Calculated properties

We ran optB86b-vdW on GaMo4S8 in F-43m, #216 and found that its calculated band gap is 0.0 eV.